Calculated properties

Q: What does PBEsol give for an Ag2HgSiS3Se(010) slab (space group Cm) (7.9 Å slab)?
A: The ionization potential (IP) is 6.06 eV.

Task: estimate the HSEsol result for a sheet of Pt3PdSe8.
Answer: ionization potential (IP) 6.05 eV